DFT results

Within PET-OMAD-S (machine-learned potential), hexagonal In1 Mo3 Te3 [P6$_3$/m] (+1.5% biaxial strain in the (0001) plane) is found to have an E$_{strain}$ of 2.151 meV atom⁻¹ and a half-trace of the in-plane stress tensor (compression negative) of 0.849 GPa.
Within MACE-MPA-0 (machine-learned potential), hexagonal La1 Ni2 Zn1 [P6$_3$/mmc] (+1.5% biaxial strain in the (10-10) plane) is found to have an E$_{strain}$ of 2.939 meV atom⁻¹ and a half-trace of the in-plane stress tensor (compression negative) of 1.844 GPa.
Within MEAM (force field), trigonal Co2 Pd1 [P$\bar{3}$m1] (+1.5% uniaxial strain along [0001], other dimensions held) is found to have an E$_{strain}$ of 3.589 meV atom⁻¹ and a uniaxial stress (tension positive) of 6.040 GPa.
Within DFT-PBE, Ca3Zn6As3BiP2 [P31m] (+1.6% uniaxial strain along [11-20]) is found to have an E$_{strain}$ of 1.633 meV atom⁻¹ and a uniaxial stress (tension positive) of 1.581 GPa.
Within PET-MAD-S 1.6 (machine-learned potential), tetragonal Cu1 In1 Te2 [I$\bar{4}$2d] (+2.25% biaxial strain in the (110) plane, other dimensions held) is found to have an E$_{strain}$ of 10.19 meV atom⁻¹ and a half-trace of the in-plane stress tensor (compression negative) of 2.254 GPa.
Within DFT-PBEsol, orthorhombic B1 Co1 [Cmcm] (+1.2% uniaxial strain along [100]) (remark: doubtful: it includes the strain energy of another functional's geometry) is found to have an E$_{strain}$ of 3.527 meV atom⁻¹.
monoclinic ordered Sn$_{0.375}$Si$_{0.125}$Ge$_{0.5}$ [Cm] (+0.5% biaxial strain in the (001) plane) was studied in MACE-MPA-0 (machine-learned potential), where its E$_{strain}$ equals 0.347 meV atom⁻¹ and its half-trace of the in-plane stress tensor (compression negative) equals 0.403 GPa.
rhombohedral Cd3 Cu2 P10 [R3m] (-1% uniaxial strain along [1-100]) was studied in DFT-PBE, where its E$_{strain}$ equals 0.736 meV atom⁻¹ and its uniaxial stress (tension positive) equals -1.181 GPa.
orthorhombic ordered W$_{0.5}$Mo$_{0.5}$N [Pmm2] (+4.5% biaxial strain in the (010) plane, other dimensions held) was studied in DFT (r2SCAN) (remark: doubtful: it includes the strain energy of another functional's geometry), where its E$_{strain}$ equals 123.8 meV atom⁻¹.
trigonal Ag2 Sn3 [P$\bar{3}$m1] (-2% uniaxial strain along [11-20]) was studied in PET-OMat-S (machine-learned potential) (remark: doubtful: it relaxed to a cell whose proportions differ from the given one's by over 8%), where its E$_{strain}$ equals 0.076 meV atom⁻¹ and its uniaxial stress (tension positive) equals -0.011 GPa.
Within DFT-PBE, Y3Sc2InN6 [P2/m] (+1.5% uniaxial strain along [100]) is found to have an E$_{strain}$ of 2.439 meV atom⁻¹ and a uniaxial stress (tension positive) of 3.874 GPa.
trigonal Te [P3$_1$21] (-1.5% biaxial strain in the (10-10) plane) was studied in r²SCAN+D4, where its E$_{strain}$ equals 2.330 meV atom⁻¹ and its half-trace of the in-plane stress tensor (compression negative) equals -0.697 GPa.
Within PET-OMat-S (machine-learned potential), monoclinic Ga1 O10 Sb4 V1 [Cm] (-0.8% biaxial strain in the (001) plane) is found to have an E$_{strain}$ of 0.652 meV atom⁻¹ and a half-trace of the in-plane stress tensor (compression negative) of -0.849 GPa.
Ag2NiSn [Pmm2] (+4.5% biaxial strain in the (001) plane, other dimensions held) was studied in SevenNet-l3i5 (machine-learned potential), where its E$_{strain}$ equals 42.13 meV atom⁻¹ and its half-trace of the in-plane stress tensor (compression negative) equals 7.526 GPa.
monoclinic ordered Au$_2$PbP$_{1.5}$Sb$_{0.5}$ [Cm] (+2% uniaxial strain along [100], other dimensions held) was studied in PET-MAD-S 1.6 (machine-learned potential), where its E$_{strain}$ equals 4.081 meV atom⁻¹ and its uniaxial stress (tension positive) equals 2.723 GPa.
RbAu3PI [P3m1] (+4.5% shear strain between [11-20] and [0001]) was studied in MACE-MPA-0 (machine-learned potential), where its E$_{strain}$ equals 0.591 meV atom⁻¹ and its shearing stress (τ) equals 0.118 GPa.
Within MACE-MPA-0 (machine-learned potential), CdFeTe2 [P-4m2] (+3% biaxial strain in the (001) plane, other dimensions held) is found to have an E$_{strain}$ of 15.61 meV atom⁻¹ and a half-trace of the in-plane stress tensor (compression negative) of 2.450 GPa.
Within Stillinger-Weber (force field), rhombohedral ordered Cd$_{0.5}$Hg$_{0.5}$Te [R3m] (+3% uniaxial strain along [0001]) is found to have an E$_{strain}$ of 4.978 meV atom⁻¹ and a uniaxial stress (tension positive) of 1.592 GPa.
Within PET-MAD-S 1.6 (machine-learned potential), a nanosheet of Mo1 S1 Te1 (+2% uniaxial strain along a shortest lattice vector, other dimensions held) is found to have an E$_{strain}$ of 4.197 meV atom⁻¹ and a σ$_{2D}$ (uniaxial, tensile positive) of 1.976 N/m.
KBi2 [Fd-3m] (+3.6% biaxial strain in the (001) plane) was studied in DFT-PBEsol (remark: doubtful: the k-mesh, or the interpolation on it, may be too coarse), where its E$_{strain}$ equals 5.203 meV atom⁻¹ and its half-trace of the in-plane stress tensor (compression negative) equals 1.056 GPa.
Within PET-OMAD-S (machine-learned potential), monoclinic Ge1 Hf2 N8 Si2 Zr1 [C2] (-1% uniaxial strain along [010]) is found to have an E$_{strain}$ of 0.701 meV atom⁻¹ and a uniaxial stress (tension positive) of -1.797 GPa.
orthorhombic Al3 As2 P1 [Imm2] (+2% uniaxial strain along [100], other dimensions held) was studied in DFT-PBE, where its E$_{strain}$ equals 3.665 meV atom⁻¹ and its uniaxial stress (tension positive) equals 2.610 GPa.
monoclinic Nb1 O8 Ti3 [P2/m] (+3% biaxial strain in the (100) plane) was studied in rVV10, where its E$_{strain}$ equals 16.53 meV atom⁻¹ and its half-trace of the in-plane stress tensor (compression negative) equals 7.917 GPa.
Within optB86b-vdW, tetragonal ordered In$_{0.25}$Ga$_{0.25}$Al$_{0.5}$N [I$\bar{4}$] (+2.4% uniaxial strain along [100]) is found to have an E$_{strain}$ of 3.291 meV atom⁻¹ and a uniaxial stress (tension positive) of 3.869 GPa.
A nanosheet of Bi2 Sb4 Se6 Te3 (-1.2% biaxial strain in its plane) was studied in PET-OMat-S (machine-learned potential), where its E$_{strain}$ equals 1.923 meV atom⁻¹ and its mean in-plane stress (σ$_{xx}$ + σ$_{yy}$)/2 (negative in compression) equals -0.836 N/m.
Within DFT-PBEsol, orthorhombic Mo3 Nb1 W1 [Fmm2] (+2% biaxial strain in the (001) plane) (remark: doubtful) is found to have an E$_{strain}$ of 15.53 meV atom⁻¹.
triclinic Ba1 Fe2 O8 P2 [P$\bar{1}$] (+2.4% uniaxial strain along [010]) was studied in SevenNet-l3i5 (machine-learned potential) (remark: doubtful), where its E$_{strain}$ equals 2.333 meV atom⁻¹ and its uniaxial stress (tension positive) equals 2.490 GPa.
Within GFN1-xTB (tight binding), rhombohedral Ga3 O6 Sc1 [R3] (+0.75% uniaxial strain along [11-20]) is found to have an E$_{strain}$ of 0.236 meV atom⁻¹ and a uniaxial stress (tension positive) of 1.073 GPa.
Within DFT-PBE, matlockite-type BaFBr [P4/nmm] (+2.4% uniaxial strain along [110], other dimensions held) is found to have an E$_{strain}$ of 3.058 meV atom⁻¹ and a uniaxial stress (tension positive) of 1.493 GPa.
Within Stillinger-Weber (force field), trigonal S1 Zn1 [P3m1] (-2.4% biaxial strain in the (0001) plane) is found to have an E$_{strain}$ of 10.05 meV atom⁻¹ and a half-trace of the in-plane stress tensor (compression negative) of -4.058 GPa.
Within DFT-PBE, orthorhombic Br1 Cl5 Na6 [Cmmm] (-1% biaxial strain in the (010) plane) is found to have an E$_{strain}$ of 1.141 meV atom⁻¹ and a half-trace of the in-plane stress tensor (compression negative) of -0.569 GPa.
Within DFT-PBEsol, monoclinic ordered MgIn$_{0.5}$Al$_{1.5}$O$_4$ [Cm] (-2.4% biaxial strain in the (100) plane) is found to have an E$_{strain}$ of 14.19 meV atom⁻¹ and a half-trace of the in-plane stress tensor (compression negative) of -9.174 GPa.